Q: What does r²SCAN give for TaFe<sub>2</sub>Ru<sub>9</sub>Ga<sub>6</sub> (20-21) (space group P-31m)?
A: The surface energy is 2.6 J/m2.

Task: estimate the HSE06 result for AlBAs<sub>2</sub> (space group I-42d).
Answer: calculated band gap 1.4 eV

Task: estimate the r²SCAN result for SmNiH3 (space group Cmcm).
Answer: formation energy -0.5 eV/atom

Task: estimate the HSE06 result for 4H-InSb (space group P63mc).
Answer: formation energy -0.2 eV/atom
Measurements on InSb (zincblende, F-43m) find a formation enthalpy of -30.5 kJ/mol (300 K).